Task: estimate the TASK on r2SCAN geometries result for Mo-doped MgZnO2 (Pmc2₁), 6.25% Mo_Mg, 1.3×10²¹ cm⁻³ (ordered alloy, periodic array of neutral dopants, at the undoped r2SCAN lattice, site symmetry 1, no spin-orbit coupling) (remark: not checked against measurements; another form is close in energy, and other methods may prefer it; its carriers are neither clearly free nor bound).
Answer: mean energy of the second-lowest majority-spin Mo d level in the conduction band (above the valence band edge) 5.40 eV, bottom of the second-lowest majority-spin Mo d level in the conduction band (above the valence band edge) 5.18 eV, top of the second-lowest majority-spin Mo d level in the conduction band (above the valence band edge) 5.91 eV, filling of the second-lowest majority-spin Mo d level in the conduction band 0.0 % and share on Mo of the second-lowest majority-spin Mo d level in the conduction band 53 %